{"formula": "Cs3I2F", "sg": "Cmcm", "xc": "r2SCAN+rVV10", "EFG tensor eigenvalue Vzz for F [×10²¹ V/m²]": -0.129, "quadrupole asymmetry parameter for fluorine": 0.92}
{"formula": "Na4BeN6H12", "sg": "Fdd2", "xc": "DFT (r2SCAN)", "EFG tensor eigenvalue Vzz for Be [×10²¹ V/m²]": 0.111, "quadrupole asymmetry parameter for beryllium": 0.78, "magnitude of the Be quadrupole coupling constant [MHz]": 0.142, "max. NQR freq. (Be) [MHz]": 0.078}